First-principles data

compound	symmetry	functional	result
CaNiAgGe	P4/nmm	DFT-r2SCAN	interband contribution to ε2 at 0.5 eV 52; interband contribution to ε2 at 0.75 eV 39; interband contribution to ε2 at 1 eV 26; interband contribution to ε2 at 1.25 eV 18; interband contribution to ε2 at 1.5 eV 11; interband contribution to ε2 at 2 eV 10
MoNiGa	Imma	DFT-r2SCAN	4p orbital population per Ga atom (occupied states) 2.4; band center ε_4p − EF of occupied Ga states -4.28 eV
NaCr2AmO8	I-4m2	DFT-r2SCAN	compression modulus 75 GPa
LaYAu2	P4/mmm	DFT-r2SCAN	ε′(633 nm) -3.5; imaginary permittivity ε″ at 633 nm 13
FrLa3F10	Fm-3m	r2SCAN with spin–orbit coupling	valence-band spin splitting Δv 0.00 meV; valence-band spin-splitting strength αv 0.00 eV Å; CB spin splitting 0.00 meV; conduction-band spin-splitting coefficient α 0.00 eV Å
BaInBi2	C2/c	r2SCAN+rVV10	elastic constant C11 43.9 GPa; elastic constant C12 25.2 GPa; elastic constant C13 15.5 GPa; elastic constant C22 51.1 GPa; elastic constant C23 16.0 GPa; elastic constant C33 75.8 GPa
InGa2Sn3	Pn-3m	DFT-r2SCAN	Fermi-level DOS projected onto In 5s orbitals (per eV per In atom) 0.12; Fermi-level DOS projected onto In 5p orbitals (per eV per In atom) 0.28; Fermi-level DOS projected onto Ga 4s orbitals (per eV per Ga atom) 0.15; Fermi-level DOS projected onto Ga 4p orbitals (per eV per Ga atom) 0.22; Fermi-level DOS projected onto Sn 5s orbitals (per eV per Sn atom) 0.10; Fermi-level DOS projected onto Sn 5p orbitals (per eV per Sn atom) 0.47
Sc5PdCu4	P4/mmm	DFT-r2SCAN	ρ × λ (worst axis) 16.1 ×10⁻¹⁶ Ω m²